Calculated properties

DFT-PBEsol gives VKOBr₃Cl [#1] (remark: doubtful) a static permittivity of 8.8.
MS2 gives Ga5NP3As [Imm2] a mean electron mass of 0.11 m_e.